First-principles data

- AgAl$_7$ (P$\bar{6}$m2): PET-OMat-S (machine-learned potential) mean atomic volume 16.6 Å³ per atom
- Ag$_{13}$Mg$_3$ (P4mm), under biaxial strain of -1% in the (001) plane: PET-OMAD-S (machine-learned potential) mean atomic volume 16.7 Å³ per atom